CaPb3I8, free-standing 2D crystal | HSE06@PBE | electron affinity χ: 3.54 eV